Calculated properties

Within MACE-MPA-0 (machine-learned potential), monoclinic KAgSb2S4 (C2) (remark: doubtful: the cell and its end members may not have kept one structure) is found to have an energy of mixing from KSbS2 and AgSbS2 in the C2/c structure of 9.861 meV/atom.